Al1 Cu1 (space group C2/m), 0.2 at% Al above stoichiometry, axes chosen so that β = 125° | RPBE + transition-state theory with r2SCAN vibrations (remark: the same calculation in r2SCAN missed its lab check on diffusion in compounds; leaves out a mechanism that could be faster; a lower path may exist) | E$_a$ of the net-transport (non-tracer) diffusivity of Al along b at 300 °C 1.31 eV | log₁₀ of the b-axis Al diffusivity for net mass transport (not the tracer diffusivity) in cm²/s at 100 °C -20.0 | log₁₀ of the b-axis Al diffusivity for net mass transport (not the tracer diffusivity) in cm²/s at 300 °C -13.9 | log₁₀ of the b-axis Al diffusivity for net mass transport (not the tracer diffusivity) in cm²/s at 400 °C -12.1
Al1 Cu3 (space group Pmmn), 0.2 at.% Cu excess, a < b | PBEsol + transition-state theory with r2SCAN vibrations (remark: the same calculation in r2SCAN missed its lab check on diffusion in compounds; leaves out a mechanism that could be faster; a lower path may exist) | -d ln D/d(1/k$_{BT}$) at 300 °C, D being the net-transport (not tracer) diffusivity of Al along a 2.54 eV | base-10 logarithm of the net-transport diffusion coefficient of aluminum along [100], as distinct from its tracer value, in cm²/s at 100 °C -32.7 | base-10 logarithm of the net-transport diffusion coefficient of aluminum along [100], as distinct from its tracer value, in cm²/s at 300 °C -22.1 | base-10 logarithm of the net-transport diffusion coefficient of aluminum along [100], as distinct from its tracer value, in cm²/s at 400 °C -18.7